First-principles data

Task: estimate the RPBE on r²SCAN geometries result for Ru<sub>i</sub> migration in niobium metal [Im-3m, No. 229] (remark: not checked against measurements).
Answer: E<sub>sol</sub> of Ru at the highest saddle point (μ_Ru = E<sub>bulk</sub>) 2.52 eV